{"formula": "RbAlSe2O8", "sg": "P-3m1", "xc": "DFT-PBEsol", "E_f [eV per atom]": -1.39}
{"formula": "HfZr2Pt2NiAl3", "sg": "Ima2", "xc": "DFT-r2SCAN", "E_f [eV per atom]": -0.99}
{"formula": "CuBiTe", "sg": "C2/c", "xc": "DFT-r2SCAN", "E_f [eV per atom]": -0.01}
{"formula": "PtPdGe2Si2", "sg": "R-3m", "xc": "DFT-HSE06", "remark": "doubtful: it includes the strain energy of another functional's geometry", "E_f [eV per atom]": -0.28}
{"formula": "BeCuGaSe3", "sg": "Cc", "xc": "DFT (LDA)", "remark": "doubtful: it includes the strain energy of another functional's geometry", "E_f [eV per atom]": -0.55}
{"formula": "Zr4TaC4", "sg": "I4/m", "xc": "DFT-PBEsol", "E_f [eV per atom]": -0.82}
{"formula": "AgNaIn2Se4", "sg": "I-42m", "xc": "DFT-r2SCAN", "E_f [eV per atom]": -0.75}
{"formula": "Ni7SnAl4", "sg": "P-3m1", "xc": "DFT-r2SCAN", "E_f [eV per atom]": -0.39}
{"formula": "Sc2AgMg", "sg": "Cmcm", "xc": "OFR2", "remark": "doubtful: it includes the strain energy of another functional's geometry", "E_f [eV per atom]": -0.15}
{"formula": "ZrMnNi2", "sg": "Pmmm", "xc": "DFT-PBEsol", "remark": "not the ground state", "E_f [eV per atom]": -0.20}
{"formula": "YSc2Pb4", "sg": "Immm", "xc": "rev-vdW-DF2", "remark": "doubtful: it includes the strain energy of another functional's geometry", "E_f [eV per atom]": -0.24}
{"formula": "Zr4NbCN4", "sg": "R3m", "xc": "MACE-MPA-0 (machine-learned potential)", "E_f [eV per atom]": -1.45}